Calculated properties

## PbSnI6 in R3, isolated sheet, 1 layer
MACE-MPA-0+D3(BJ) (machine-learned potential) results
formation energy: -0.71 eV/atom

## ordered AlSe0.5S0.5 in Pmn2_1
r2SCAN results
remark: doubtful: it includes the strain energy of another functional's geometry
formation energy: -0.87 eV/atom

## PbCdSSe in R3m
PET-MAD-S 1.6 (machine-learned potential) results
formation energy: -0.65 eV/atom

## HfZrTaSe6 in P312, isolated sheet, 1 layer
PBE+D3(BJ) results
formation energy: -1.01 eV/atom

## ordered Zr0.5Ti0.5Si2 in F222
optB88-vdW results
remark: doubtful: it includes the strain energy of another functional's geometry
formation energy: -0.39 eV/atom

## BiSbGa2Te6 in Pm
r2SCAN results
remark: doubtful: it includes the strain energy of another functional's geometry
formation energy: -0.24 eV/atom

## ordered Sn0.75Si0.25C in P-43m
PBE results
formation energy: 0.56 eV/atom

## Fe2HfO4 in Fd-3m
PBE results
formation energy: -1.82 eV/atom